Calculated properties

Crystal, Symmetry, Functional, Bulk modulus K [GPa]
VGaFe2, P4/mmm, DFT-HSE06, 244
SnCu2BeTe4, I-4, MACE-MPA-0 (machine-learned potential), 48
Sr2Si2As3P, C2, DFT-PBEsol, 51
Ti4CuAlN2, P-6m2, DFT-PBEsol, 167